- low-density amorphous InGaZnO4 (5.24 g/cm³), O atom (bonded to 1 Ga and 2 Zn at 1.81 to 1.95 Å), defect-free quenched configuration #6: HSE06 on r²SCAN geometries (remark: such values missed their lab check; a learned potential made the glass; the sign means little, as η is near 1) C_Q(¹⁷O) 4.25 MHz